Simulation summary

ScSiTe3 [P-31m, #162] / rVV10 / wavenumber of the lowest-lying optical phonon at the Brillouin zone centre (negative if imaginary) 54.11 1/cm
ScNbO4 [Cmmm] / DFT-PBEsol / bulk elastic modulus 199 GPa